DFT results

NbCoPdSi₂ (#119) by LDA → N(E) within ~0.2 eV of EF 0.770 states/eV per atom, spin polarisation in the vicinity of the Fermi level 6.70 %, highest spin moment of any atom 0.146 μ_B
RuCu₂ (#164) by HSE06 → N(E) within ~0.2 eV of EF 0.501 states/eV per atom, ⟨vF⟩ 6.280 10⁵ m/s
NiCu₂ (#12) by vdW-DF3-opt2 → N(E) within ~0.2 eV of EF 0.721 states/eV per atom
WMo₂ (#227) by MGGAC → N(E) within ~0.2 eV of EF 1.151 states/eV per atom
ZrNbRuC (#186) by AM05 → N(E) within ~0.2 eV of EF 0.539 states/eV per atom
Rh₃Ru (#221) by r²SCAN+SOC → N(E) within ~0.2 eV of EF 1.169 states/eV per atom
La₂Ni₃Ge (#187), -1% isotropic strain within the (0001) plane by r²SCAN → N(E) within ~0.2 eV of EF 0.674 states/eV per atom, energy relative to the unstrained structure 2.286 meV per atom, average in-plane stress (tensile positive) -1.863 GPa
WRu2Ni (P4/mmm) by r²SCAN+rVV10 → N(E) within ~0.2 eV of EF 0.514 states/eV per atom, ⟨vF⟩ 5.096 10⁵ m/s
TiNb₂TaC₃ (#160) by HSE06 → N(E) within ~0.2 eV of EF 0.441 states/eV per atom
La₂GaAl₂Ge (#187), +0.5% isotropic strain within the (0001) plane by WC → N(E) within ~0.2 eV of EF 0.446 states/eV per atom, energy relative to the unstrained structure 0.608 meV per atom, average in-plane stress (tensile positive) 0.851 GPa
MoWSi4 (Cmmm), on the lattice of MoWGe4 by PBEsol → N(E) within ~0.2 eV of EF 0.128 states/eV per atom
WPt₂Al (#123) by r²SCAN → N(E) within ~0.2 eV of EF 0.646 states/eV per atom, ⟨vF⟩ 4.483 10⁵ m/s, polycrystalline shear modulus in the Voigt-Reuss-Hill approximation 100.4 GPa, modulus of elasticity (Hill average) 266.8 GPa, C11 485.6 GPa, C12 92.34 GPa
EuZn₃In (#107) by WC → N(E) within ~0.2 eV of EF 1.190 states/eV per atom, spin polarisation in the vicinity of the Fermi level 60.88 %, highest spin moment of any atom 6.687 μ_B
Sr₄Cu₂N (#139) by optB88-vdW → N(E) within ~0.2 eV of EF 0.525 states/eV per atom
ScRh₂NiB (#123), +3% isotropic strain within the (110) plane by HSE06 → N(E) within ~0.2 eV of EF 0.043 states/eV per atom, energy relative to the unstrained structure 25.12 meV per atom, average in-plane stress (tensile positive) 10.05 GPa
InAl₂Sn (#225) by HSE06 (remark: doubtful) → N(E) within ~0.2 eV of EF 0.463 states/eV per atom, ⟨vF⟩ 11.06 10⁵ m/s